Task: estimate the r²SCAN+D4 result for Cu₃OCl in No. 67.
Answer: theoretical energy gap 1.2 eV

Task: estimate the HSE06 result for Ba4Al6O13 in R32.
Answer: theoretical energy gap 5.1 eV